Simulation summary

ordered NbAs<sub>0.5</sub>P<sub>0.5</sub> (010) in No. 44, slab thickness = 3.4 Å / SevenNet-l3i5 (machine-learned potential) / E<sub>surf</sub>: 1.7 J m⁻²
Ga<sub>2</sub>BSbAs<sub>2</sub> (11-20) in No. 156, slab thickness = 3.9 Å / r2SCAN+D3(BJ)-ATM / E<sub>surf</sub>: 0.7 J m⁻²
ordered InP<sub>0.5</sub>As<sub>0.5</sub> (11-20) in No. 166, slab thickness = 7.8 Å / PBEsol / E<sub>surf</sub>: 0.7 J m⁻²
Mo<sub>2</sub>Fe (001) in No. 69, slab thickness = 12.9 Å / SevenNet-0 (machine-learned potential) / E<sub>surf</sub>: 2.7 J m⁻²
TiIrSi<sub>2</sub> (001) in No. 11, slab thickness = 6.0 Å / r2SCAN / E<sub>surf</sub>: 2.0 J m⁻²
NiO in Fm-3m, (001) surface, 6.3 Å film / PBE (remark: not the ground state; doubtful) / E<sub>surf</sub>: 0.6 J m⁻²
Co2C in Pnnm, (100) surface, 4.3 Å film / PBEsol / E<sub>surf</sub>: 2.8 J m⁻²
Ru<sub>2</sub>NiSi<sub>6</sub> (100) in No. 71, slab thickness = 3.9 Å / PBEsol (remark: doubtful: it includes the strain energy of another functional's geometry) / E<sub>surf</sub>: 1.5 J m⁻²